First-principles data

Calculations on an O atom (bonded to 1 In, 2 Ga and 1 Zn; to 2 Ga and 1 Zn without the defect; 2.77 Å from the defect) at an O vacancy (charge +2; the missing O was bonded to 2 In and 1 Zn; nearest metals In at 2.0 Å, In at 2.1 Å, Zn at 2.3 Å, Ga at 3.1 Å and Zn at 3.2 Å) in reduced-density amorphous InGaZnO4 (ρ = 5.24 g cm⁻³) with HSE06 on r2SCAN geometries (remark: such values missed their lab check; a learned potential made the glass; includes a lasting rearrangement of the glass; the sign means little, as η is near 1) yield an electric quadrupole coupling constant C_Q of the O-17 nucleus of -2.38 MHz.
Calculations on an O atom (bonded to 2 In and 1 Zn at 1.88 to 2.09 Å) in amorphous In-Ga-Zn oxide (In:Ga:Zn = 2:1:1) (defect-free, quenched sample 7) with HSE06 on r2SCAN geometries (remark: such values missed their lab check; a learned potential made the glass) yield an electric quadrupole coupling constant C_Q of the O-17 nucleus of 3.83 MHz.
Calculations on an O atom (bonded to 3 In and 1 Zn; 3.40 Å from the defect) at an O vacancy holding one H (charge -1; as H on metal; the missing O was bonded to 1 Ga and 2 Zn; nearest metals In at 1.6 Å, In at 1.8 Å, Zn at 1.9 Å, Zn at 3.5 Å and In at 3.6 Å) in In-Ga-Zn oxide (amorphous, 5:1:3 metal atomic ratio) with r²SCAN (remark: such values missed their lab check; a learned potential made the glass; it may ionize in a larger cell; metals trap two of the electrons, and in HSE06 such forms are almost never as stable as charge +1) yield an electric quadrupole coupling constant C_Q of the O-17 nucleus of 1.77 MHz and an electric-field-gradient (EFG) asymmetry η of 0.14.
With r²SCAN, we obtain for an O atom (bonded to 2 Ga and 1 Zn; 3.57 Å from the defect) at interstitial H (charge +1; as a hydroxyl; nearest metals Zn at 2.3 Å, Zn at 2.5 Å, Ga at 2.5 Å, In at 2.9 Å and Ga at 3.0 Å) in In-Ga-Zn oxide (amorphous, 1:1:2 metal atomic ratio) (remark: such values missed their lab check; a learned potential made the glass) an electric quadrupole coupling constant C_Q of the O-17 nucleus of 4.82 MHz and an electric-field-gradient (EFG) asymmetry η of 0.27.
With r²SCAN, we obtain for an O atom (bonded to 2 Ga and 1 Zn at 1.83 to 2.04 Å) in In-Ga-Zn oxide (amorphous, 1:3:2 metal atomic ratio) (quenched, defect-free, sample ID 3) (remark: such values missed their lab check; a learned potential made the glass; the sign means little, as η is near 1) an electric quadrupole coupling constant C_Q of the O-17 nucleus of -4.63 MHz and an electric-field-gradient (EFG) asymmetry η of 0.96.
With LAK on r2SCAN geometries, we obtain for an O atom (neighbours Zn at 1.91 Å (which has 4 O), In at 2.04 Å (5 O), In at 2.10 Å (5 O); 3.45 Å from the defect) at an O vacancy holding one H (charge -1; as H on metal; the missing O was bonded to 2 In and 1 Ga; nearest metals Ga at 2.0 Å, In at 2.7 Å, In at 3.0 Å, In at 3.1 Å and In at 3.4 Å) in In-Ga-Zn oxide (amorphous, 10:1:1 metal atomic ratio) (remark: such values missed their lab check; a learned potential made the glass; it may ionize in a larger cell; metals trap two of the electrons, and in HSE06 such forms are almost never as stable as charge +1; includes a lasting rearrangement of the glass) an electric quadrupole coupling constant C_Q of the O-17 nucleus of 4.75 MHz and an electric-field-gradient (EFG) asymmetry η of 0.52.
With r²SCAN, we obtain for an O atom (bonded to 2 Ga and 1 Zn; to 2 Ga without the defect; 3.07 Å from the defect) at interstitial H (charge -1; as H on metal; nearest metals Zn at 1.6 Å, Ga at 2.6 Å, Zn at 2.6 Å, Zn at 3.0 Å and Ga at 3.1 Å) in amorphous gallium-zinc oxide (1:1 Ga:Zn) (remark: such values missed their lab check; a learned potential made the glass; usually not the lowest form at this charge; the sign means little, as η is near 1) an electric quadrupole coupling constant C_Q of the O-17 nucleus of 4.97 MHz and an electric-field-gradient (EFG) asymmetry η of 0.96.
Calculations on an O atom (bonded to 4 Zn; 3.00 Å from the defect) at an O vacancy holding one H (charge -1; as H on metal; the missing O was bonded to 1 Ga and 2 Zn; nearest metals Zn at 1.8 Å, Zn at 2.1 Å, Zn at 2.7 Å, Zn at 2.7 Å and Ga at 2.9 Å) in amorphous gallium-zinc oxide (1:5 Ga:Zn) with HSE06 on r2SCAN geometries (remark: such values missed their lab check; a learned potential made the glass; metals trap two of the electrons, and in HSE06 such forms are almost never as stable as charge +1) yield an electric quadrupole coupling constant C_Q of the O-17 nucleus of 1.33 MHz.
With HSE06 on r2SCAN geometries, we obtain for an O atom (bonded to 1 In and 4 Zn; 3.32 Å from the defect) at an O vacancy holding one H (charge +1; as H on metal; the missing O was bonded to 1 In and 3 Zn; nearest metals Zn at 1.9 Å, Zn at 2.0 Å, In at 2.3 Å, Zn at 2.4 Å and Zn at 3.1 Å) in amorphous indium-zinc oxide (1:3 In:Zn) (remark: such values missed their lab check; a learned potential made the glass) an electric quadrupole coupling constant C_Q of the O-17 nucleus of 2.33 MHz.
Calculations on an O atom (bonded to 1 Ga and 3 Zn at 1.89 to 2.13 Å) in In-Ga-Zn oxide (amorphous, 1:3:6 metal atomic ratio) (quenched, defect-free, sample ID 2) with r²SCAN (remark: such values missed their lab check; a learned potential made the glass) yield an electric quadrupole coupling constant C_Q of the O-17 nucleus of 2.20 MHz and an electric-field-gradient (EFG) asymmetry η of 0.40.
Calculations on an O atom (bonded to 4 Zn; 3.38 Å from the defect) at interstitial H (charge -1; as a hydroxyl; nearest metals Zn at 2.4 Å, Ga at 2.5 Å, Zn at 2.6 Å, In at 2.8 Å and In at 3.0 Å) in In-Ga-Zn oxide (amorphous, 5:1:6 metal atomic ratio) with r²SCAN (remark: such values missed their lab check; a learned potential made the glass; it may ionize in a larger cell; metals trap two of the electrons, and in HSE06 such forms are almost never as stable as charge +1) yield an electric quadrupole coupling constant C_Q of the O-17 nucleus of -1.76 MHz and an electric-field-gradient (EFG) asymmetry η of 0.88.
Calculations on an O atom (bonded to 4 In at 2.16 to 2.32 Å) (the higher in coupling of 2 such) in amorphous In-Zn oxide (In:Zn = 5:1) (defect-free, quenched sample 2) with r2SCAN with semicore states (remark: such values missed their lab check; a learned potential made the glass) yield an electric quadrupole coupling constant C_Q of the O-17 nucleus of -1.55 MHz.